We ran r2SCAN meta-GGA on the Xe_i^{0} defect in AlGa3Y4 in Pmm2 (periodic cell with 32 atoms) and found that its largest host-atom relaxation distance is 0.377 Å.

We ran HSE06 hybrid DFT on the H_i^{0} defect in BrO4Rb in Pnma (periodic cell with 48 atoms) and found that its largest host-atom relaxation distance is 0.681 Å.

When the Vac_P^{0} defect in AsCa3P2 in P-62m (periodic cell with 36 atoms) is calculated with r2SCAN meta-GGA, the largest host-atom relaxation distance is 0.198 Å.

When the Cs_i^{0} defect in BiCl6CsMn in P312 (periodic cell with 27 atoms) is calculated with DFT (PBEsol), the largest host-atom relaxation distance is 0.578 Å.

We ran DFT (PBEsol) on the B_i^{0} defect in SnY6Zn5 in Immm (periodic cell with 24 atoms) and found that its largest host-atom relaxation distance is 0.240 Å.

When a neutral Pt interstitial in Sc6PtSn2 in P31m (27-atom cell) is calculated with r2SCAN meta-GGA, the largest host-atom relaxation distance is 0.700 Å.

When the N_i^{0} defect in Ag12Al3In in P4/mmm (periodic cell with 32 atoms) is calculated with r2SCAN meta-GGA, the largest host-atom relaxation distance is 0.386 Å.

When the Ca_i^{0} defect in CaLiSb in Pnma (periodic cell with 24 atoms) is calculated with r2SCAN meta-GGA, the largest host-atom relaxation distance is 2.096 Å.